Calculated properties

La:HfO$_2$ in the antipolar Pbca phase, 6.25 cation% La, with compensating V_O on 1.56% of O sites, polar-phase (001) in-plane lattice, ε$_∥$ = +1%, this phase in its lowest-energy epitaxial orientation, single quasirandom Hf$_{30}$La$_2$O$_{63}$ supercell; r2SCAN+rVV10; effective coordination number of La: 6.5; mean bond length of La: 2.390 Å; effective coordination number of Hf: 6.7; mean bond length of Hf: 2.137 Å; effective coordination number of O: 3.4; mean bond length of O: 2.141 Å